Relaxed structures from a DFT study of the reaction Bi(CH3)3(g) → Bi(CH3)2* + CH3* (dissociative adsorption; Bi(CH3)2 goes to the P atom and CH3 to the Ga atom) at two bonded surface atoms (bare Ga and bare P) on clean GaP(110)

They can include metastable forms, forms that only their symmetry keeps from distorting, and reference structures, such as a clean host or a free molecule. Many lattices were held, and may come from another functional. Learned potentials proposed many of the starting structures, and made any amorphous part.

A free molecule (1 Bi, 3 C and 9 H atoms), relaxed in r2SCAN+rVV10:
13
pbc="F F F"
Bi -0.727 -0.873 0.639
C -0.636 -0.705 -1.617
H -1.63 -0.494 -2.014
H 0.046 0.108 -1.87
H -0.268 -1.642 -2.037
C 1.529 -0.747 0.806
H 1.837 -0.779 1.851
H 1.976 -1.586 0.27
H 1.847 0.192 0.351
C -0.968 1.365 0.88
H -0.809 1.645 1.922
H -0.225 1.851 0.247
H -1.971 1.665 0.573

A slab (1 Bi, 3 C, 30 Ga, 21 H and 30 P atoms), relaxed in r2SCAN+rVV10 with the first 24 atoms held:
85
Lattice="11.5332 0 0 0 10.8736 0 0 0 27.5" pbc="T T F"
H 1.922 3.625 6
H 5.767 3.625 6
H 9.611 3.625 6
H 1.922 9.062 6
H 5.767 9.062 6
H 9.611 9.062 6
H 0 0.534 6.114
H 3.844 0.534 6.114
H 7.689 0.534 6.114
H 0 5.97 6.114
H 3.844 5.97 6.114
H 7.689 5.97 6.114
P 0 1.359 7.282
P 3.844 1.359 7.282
P 7.689 1.359 7.282
Ga 1.922 2.718 7.282
Ga 5.767 2.718 7.282
Ga 9.611 2.718 7.282
P 0 6.796 7.282
P 3.844 6.796 7.282
P 7.689 6.796 7.282
Ga 1.922 8.155 7.282
Ga 5.767 8.155 7.282
Ga 9.611 8.155 7.282
P 1.922 4.009 9.222
P 5.765 4.009 9.221
P 9.609 4.012 9.219
Ga 0 5.369 9.176
Ga 3.843 5.369 9.175
Ga 7.686 5.37 9.177
P 5.766 9.45 9.217
P 9.609 9.449 9.217
P 1.921 9.451 9.215
Ga 3.844 10.813 9.178
Ga 7.688 10.811 9.178
Ga 11.531 10.812 9.178
P 3.843 1.276 11.127
P 7.688 1.28 11.127
P 11.53 1.278 11.128
Ga 1.921 2.646 11.129
Ga 5.764 2.648 11.127
Ga 9.61 2.649 11.122
P 3.842 6.712 11.12
P 7.687 6.704 11.13
P 11.53 6.704 11.128
Ga 1.916 8.077 11.106
Ga 5.768 8.078 11.111
Ga 9.609 8.075 11.11
P 1.917 9.467 13.022
P 5.768 9.466 13.028
P 9.608 9.459 13.03
P 1.92 4.02 13.058
P 5.762 4.021 13.055
P 9.607 4.019 13.058
Ga 3.842 5.385 13.106
Ga 7.684 5.381 13.125
Ga 11.531 5.381 13.122
Ga 3.843 10.822 13.111
Ga 7.689 10.825 13.11
Ga 11.526 10.823 13.11
Ga 1.91 7.73 14.542
Ga 1.916 2.296 14.615
Ga 5.761 2.307 14.627
Ga 9.605 2.265 14.578
Ga 5.779 7.731 14.552
Ga 9.612 7.723 14.559
P 3.839 1.118 15.15
P 3.843 6.612 15.136
P 7.685 1.127 15.164
P 11.526 1.124 15.165
P 0 6.589 15.169
P 7.69 6.589 15.173
H 5.012 4.034 16.314
H 2.602 4.118 16.386
H 1.859 2.674 17.217
H 5.878 2.682 17.188
C 5.503 3.706 17.236
C 2.188 3.711 17.315
H 6.316 4.394 17.474
H 1.355 4.336 17.639
H 3.747 6.423 17.987
Bi 3.88 3.752 18.841
C 3.892 6.007 18.983
H 4.853 6.329 19.388
H 3.089 6.326 19.649

A slab (1 Bi, 3 C, 30 Ga, 21 H and 30 P atoms), relaxed in r2SCAN+rVV10 with the first 24 atoms held:
85
Lattice="11.5332 0 0 0 10.8736 0 0 0 27.5" pbc="T T F"
H 1.922 3.625 6
H 5.767 3.625 6
H 9.611 3.625 6
H 1.922 9.062 6
H 5.767 9.062 6
H 9.611 9.062 6
H 0 0.534 6.114
H 3.844 0.534 6.114
H 7.689 0.534 6.114
H 0 5.97 6.114
H 3.844 5.97 6.114
H 7.689 5.97 6.114
P 0 1.359 7.282
P 3.844 1.359 7.282
P 7.689 1.359 7.282
Ga 1.922 2.718 7.282
Ga 5.767 2.718 7.282
Ga 9.611 2.718 7.282
P 0 6.796 7.282
P 3.844 6.796 7.282
P 7.689 6.796 7.282
Ga 1.922 8.155 7.282
Ga 5.767 8.155 7.282
Ga 9.611 8.155 7.282
P 1.921 4.017 9.218
P 5.768 4.009 9.225
P 9.61 4.012 9.222
Ga 3.85 5.37 9.176
Ga 7.687 5.37 9.175
Ga 11.529 5.372 9.175
P 1.92 9.447 9.219
P 5.767 9.448 9.216
P 9.611 9.448 9.217
Ga 3.845 10.805 9.165
Ga 7.689 10.812 9.18
Ga 11.53 10.809 9.177
P 3.847 1.308 11.081
P 7.686 1.284 11.124
P 11.524 1.285 11.125
Ga 1.909 2.649 11.113
Ga 9.599 2.657 11.133
P -0.001 6.697 11.134
P 3.844 6.698 11.133
P 7.695 6.708 11.126
Ga 1.922 8.066 11.108
Ga 5.771 8.068 11.105
Ga 9.614 8.079 11.112
Ga 5.78 2.667 11.151
P 1.927 9.474 13.021
P 5.78 9.47 13.007
P 9.594 9.477 13.023
Ga 3.866 10.818 12.991
P 1.932 4.003 13.063
P 5.78 3.983 13.088
P 9.593 4.016 13.078
Ga 3.885 5.361 13.121
Ga 7.656 5.392 13.121
Ga 11.525 5.363 13.126
Ga 11.524 10.813 13.09
Ga 7.679 10.872 13.128
Ga 1.905 7.716 14.522
Ga 9.601 7.737 14.541
Ga 1.811 2.266 14.595
Ga 9.568 2.252 14.597
Ga 5.745 7.776 14.588
P 3.911 1.302 14.936
Ga 5.909 2.697 15.079
P 3.823 6.601 15.143
P 7.668 1.122 15.18
P 11.487 1.091 15.188
P 7.678 6.628 15.164
P 11.522 6.595 15.153
H 1.575 9.725 16.369
C 5.77 3.753 16.738
H 4.875 4.38 16.735
Bi 4.374 10.209 16.653
H 6.642 4.406 16.823
C 2.241 9.688 17.233
H 5.744 3.086 17.602
H 2.251 8.689 17.672
H 1.897 10.422 17.962
C 4.684 0.605 18.502
H 5.711 0.964 18.523
H 3.981 1.437 18.487
H 4.489 10.832 19.359

A slab (1 Bi, 3 C, 30 Ga, 21 H and 30 P atoms), relaxed in r2SCAN+rVV10 with the first 24 atoms held:
85
Lattice="11.5332 0 0 0 10.8736 0 0 0 27.5" pbc="T T F"
H 1.922 3.625 6
H 5.767 3.625 6
H 9.611 3.625 6
H 1.922 9.062 6
H 5.767 9.062 6
H 9.611 9.062 6
H 0 0.534 6.114
H 3.844 0.534 6.114
H 7.689 0.534 6.114
H 0 5.97 6.114
H 3.844 5.97 6.114
H 7.689 5.97 6.114
P 0 1.359 7.282
P 3.844 1.359 7.282
P 7.689 1.359 7.282
Ga 1.922 2.718 7.282
Ga 5.767 2.718 7.282
Ga 9.611 2.718 7.282
P 0 6.796 7.282
P 3.844 6.796 7.282
P 7.689 6.796 7.282
Ga 1.922 8.155 7.282
Ga 5.767 8.155 7.282
Ga 9.611 8.155 7.282
P 1.923 4.012 9.22
P 5.767 4.009 9.219
P 9.611 4.011 9.22
Ga 0 5.371 9.176
Ga 3.847 5.371 9.176
Ga 7.687 5.37 9.175
P 1.921 9.451 9.215
P 5.767 9.453 9.215
P 9.611 9.45 9.217
Ga 0 10.812 9.179
Ga 3.843 10.812 9.177
Ga 7.69 10.813 9.18
P 0 1.274 11.131
P 3.844 1.276 11.125
P 7.689 1.277 11.131
Ga 1.923 2.644 11.121
Ga 5.766 2.643 11.122
Ga 9.611 2.645 11.121
P 3.844 6.716 11.121
P 7.689 6.713 11.122
P 11.53 6.707 11.128
Ga 1.917 8.078 11.107
Ga 5.769 8.086 11.111
Ga 9.61 8.083 11.115
P 5.763 4.009 13.035
P 1.922 9.459 13.029
P 5.771 9.476 13.033
P 9.602 9.465 13.042
P 1.925 4.015 13.057
P 9.606 4.018 13.053
Ga -0.001 5.373 13.112
Ga 3.854 5.375 13.094
Ga 7.676 5.374 13.098
Ga 3.843 10.83 13.112
Ga 7.686 10.849 13.134
Ga 11.53 10.816 13.117
Ga 1.912 7.718 14.546
Ga 5.778 7.728 14.539
Ga 1.918 2.26 14.58
Ga 9.596 2.27 14.582
Ga 9.618 7.713 14.552
Ga 5.754 2.417 14.74
P 3.851 6.596 15.138
P 7.689 6.579 15.149
P 3.839 1.122 15.152
P 11.524 1.133 15.172
P 7.675 1.15 15.184
P 0.003 6.574 15.167
Bi 5.358 3.83 17.232
H 2.629 4.468 17.19
H 2.829 2.789 17.802
C 3.196 3.814 17.854
H 5.518 6.533 17.907
H 7.064 5.744 18.341
C 5.979 5.666 18.376
H 5.63 1.372 18.538
H 7.116 2.318 18.815
C 6.027 2.354 18.798
H 3.144 4.183 18.879
H 5.622 5.533 19.397
H 5.641 2.679 19.764

A slab (1 Bi, 3 C, 30 Ga, 21 H and 30 P atoms), relaxed in r2SCAN+rVV10 with the first 24 atoms held:
85
Lattice="11.5332 0 0 0 10.8736 0 0 0 27.5" pbc="T T F"
H 1.922 3.625 6
H 5.767 3.625 6
H 9.611 3.625 6
H 1.922 9.062 6
H 5.767 9.062 6
H 9.611 9.062 6
H 0 0.534 6.114
H 3.844 0.534 6.114
H 7.689 0.534 6.114
H 0 5.97 6.114
H 3.844 5.97 6.114
H 7.689 5.97 6.114
P 0 1.359 7.282
P 3.844 1.359 7.282
P 7.689 1.359 7.282
Ga 1.922 2.718 7.282
Ga 5.767 2.718 7.282
Ga 9.611 2.718 7.282
P 0 6.796 7.282
P 3.844 6.796 7.282
P 7.689 6.796 7.282
Ga 1.922 8.155 7.282
Ga 5.767 8.155 7.282
Ga 9.611 8.155 7.282
P 1.923 4.008 9.219
P 5.767 4.012 9.221
P 9.611 4.011 9.22
Ga 0.002 5.369 9.175
Ga 3.843 5.37 9.175
Ga 7.69 5.372 9.177
P 9.61 9.45 9.218
P 1.922 9.452 9.215
P 5.768 9.451 9.215
Ga 3.846 10.811 9.177
Ga 7.689 10.812 9.178
Ga 11.532 10.812 9.18
P 3.844 1.277 11.124
P 7.689 1.275 11.131
P 11.532 1.277 11.131
Ga 1.921 2.644 11.123
Ga 5.766 2.645 11.122
Ga 9.611 2.645 11.122
P 0 6.712 11.123
P 3.844 6.716 11.12
P 7.692 6.707 11.13
Ga 1.919 8.085 11.11
Ga 5.772 8.079 11.108
Ga 9.612 8.083 11.116
P 1.923 4.008 13.036
P 1.917 9.475 13.031
P 5.764 9.461 13.03
P 9.618 9.466 13.043
P 5.761 4.017 13.058
P 9.613 4.018 13.056
Ga 0.01 5.374 13.099
Ga 3.831 5.376 13.093
Ga 7.687 5.374 13.117
Ga 0.002 10.85 13.135
Ga 3.843 10.831 13.111
Ga 7.69 10.817 13.116
Ga 1.908 7.73 14.539
Ga 5.772 7.719 14.546
Ga 5.764 2.259 14.579
Ga 9.62 2.268 14.583
Ga 9.601 7.715 14.554
Ga 1.931 2.42 14.744
P 3.834 6.597 15.138
P 3.845 1.122 15.152
P 7.693 1.132 15.172
P 0.01 1.152 15.185
P 7.683 6.576 15.17
P 11.53 6.581 15.15
H 5.086 4.383 17.089
Bi 2.339 3.838 17.224
C 4.508 3.82 17.823
H 4.842 2.784 17.876
H 2.204 6.533 17.923
H 0.639 5.764 18.327
C 1.722 5.669 18.378
H 2.019 1.363 18.48
C 1.683 2.353 18.786
H 4.587 4.295 18.801
H 0.595 2.367 18.858
H 2.061 5.522 19.403
H 2.132 2.631 19.74
